Computed values

Formula & Case & Method & Remark & Result \\
\hline
the reaction CHOH* → HCO* + H* on Cu(111) & - & rev-vdW-DF2 & not checked against measurements & reaction energy with each species adsorbed separately -0.18 eV \\
(001)-(2×1) surface of Si, clean away from the reaction site & reaction SiH2Cl* → SiH2* + Cl* (decomposition of an adsorbed fragment; the group's Cl moves to a surface Si atom that is three or more bonds from its site, and its Si atom bonds to a surface Si atom that is two bonds from its site) at the two atoms of one dimer (Si-SiH2Cl and Ge-Cl), 2.36 nm² cell & rev-vdW-DF2//r2SCAN+rVV10 & not checked against measurements & E$_{rxn}$ to the product, at the best site located -0.70 eV \\
β-Si3N4(0001) with 6.0 Cl and 6.0 NH per nm² & reaction aniline → NHPh* + H* (by N-H scission, opening one of the surface's Si-N bonds), 1.50 nm² cell & rev-vdW-DF2//r2SCAN+rVV10 & not checked against measurements & energy of the adsorbed products relative to the separated reactants 0.99 eV \\
a-Al$_2$O$_3$ (7.2 OH/nm²) & reaction OH* + tBuCOOH → O2CtBu* + H2O (tBuCOOH = pivalic acid), 1.11 nm² cell & r2SCAN+rVV10 & not checked against measurements; one patch of a glass that a learned potential made; other bonds change too; the slab has a lower form & ΔE$_{rxn}$ (separated reactants → separated products) -0.27 eV; desorption energy of the gaseous by-product 1.13 eV \\
clean W(110) & reaction Hf(NMe2)4 → C8H23HfN4* + H* (by C-H scission; Hf(NMe2)4 = tetrakis(dimethylamido)hafnium) at a full inhibitor layer of isopropanol (bound by iPrOH → C3H7O* + ½ H2; 4.0 per nm²), less one molecule per cell,, 1.48 nm² cell & rev-vdW-DF2//r2SCAN+rVV10 & not checked against measurements & energy of the adsorbed products relative to the separated reactants -0.48 eV \\
the reaction TaCl5* + H* → TaCl4* + HCl* on Al-terminated Al3Ta(110) & - & rev-vdW-DF2 & this method puts whole depositions too far uphill; the program warned about an electronic state & reaction energy with each species adsorbed separately 0.32 eV \\
the reaction SiCl3OC(CH3)(CHC(CH3)(O))* → SiCl2OC(CH3)(CHC(CH3)(O))* + Cl* on Si-terminated CoSi2(111) & - & RPBE//rev-vdW-DF2 & not checked against measurements; a lower, chelated state may have been missed & reaction energy with each species adsorbed separately -0.51 eV \\
CH2C(O)CHCCHC* + O* -> CHC(O)CHCCHC* + OH* on Ru (0001) & - & optB88-vdW//rev-vdW-DF2 & not checked against measurements & reaction energy with each species adsorbed separately 1.05 eV \\
the reaction Al(hfac)Cl* → AlCl* + hfac* on Al-terminated θ-CuAl2(001) & hfac: hexafluoroacetylacetonate & optB88-vdW//rev-vdW-DF2 & this method puts whole depositions too far uphill; the surface itself rearranges & reaction energy with each species adsorbed separately 0.27 eV \\
reaction IrCp(CO)2* + O* → IrCp(CO)* + CO2* on Ir(211) & - & optB88-vdW//rev-vdW-DF2 & this method puts whole depositions too far uphill; a pose with a barely broken bond is lower & reaction energy with each species adsorbed separately 0.58 eV \\
surface reaction CHCHO_ads → CHCO_ads + H_ads on single-crystal Rh(211) & - & rev-vdW-DF2 & not checked against measurements & reaction energy with each species adsorbed separately -0.62 eV \\
a-SiO$_2$ (4.1 OH/nm²) & reaction Ru(tmm)(CO)3 → Ru(tmm)(CO)2* + CO (Ru(tmm)(CO)3 = tricarbonyl(trimethylenemethane)ruthenium) at a full inhibitor layer of trimethoxy(propyl)silane (bound by Si(nPr)(OMe)3 + H* → SiC5H13O2* + CH4O; 2.8 per nm²), less one molecule per cell,, 1.45 nm² cell & optB88-vdW//r2SCAN+rVV10 & not checked against measurements; one patch of a glass that a learned potential made; the slab has a lower form & energy of the adsorbed products relative to the separated reactants 0.45 eV \\
reaction Ni(tmeda)Cl* → Ni(tmeda)* + Cl* on Al/Ni-terminated NiAl(110) & tmeda: tetramethylethylenediamine & r2SCAN+rVV10//rev-vdW-DF2 & this method puts whole depositions too far uphill & reaction energy with each species adsorbed separately 0.08 eV \\
the reaction Me-amd* → CH3CNCH3* + CH3N* on Al-terminated RuAl(100) & Me-amd: N,N'-dimethylacetamidinate & RPBE//rev-vdW-DF2 & not checked against measurements & reaction energy with each species adsorbed separately 0.81 eV \\
the reaction BO* → B* + O* on Al/Ir-terminated IrAl(110) & - & rev-vdW-DF2 & not checked against measurements & reaction energy with each species adsorbed separately 0.95 eV \\
a-HfO$_2$ (6.7 OH/nm²) & reaction Ru(tmm)(CO)3 → Ru(tmm)(CO)2* + CO (Ru(tmm)(CO)3 = tricarbonyl(trimethylenemethane)ruthenium) at a full inhibitor layer of butylphosphonic acid (bound by BuPO3H2 + OH* → PC4H10O3* + H2O; 3.3 per nm²), less one molecule per cell,, 1.19 nm² cell & optB88-vdW//r2SCAN+rVV10 & not checked against measurements; one patch of a glass that a learned potential made & energy of the adsorbed products relative to the separated reactants 0.64 eV; ΔE$_{rxn}$ (separated reactants → separated products) 0.80 eV \\